DD-r²SCAN predicts that Fe on Hf's site in monoclinic HfO2 (P21/c) (net spin 5 μB at charge -1 and 4 μB at charge -2) (remark: such values missed their lab check) has an Eem for electron capture at q = -1 (vertical, if radiative) of 1.48 eV and a vertical defect-to-conduction-band transition energy, initial charge -2 of 3.45 eV.